Computed values

formula & symmetry & functional & remark & formation energy [eV per atom] \\
\hline
WSnS$_{2}$Se$_{2}$ & No. 164 & LDA & doubtful: it includes the strain energy of another functional's geometry & -0.37 \\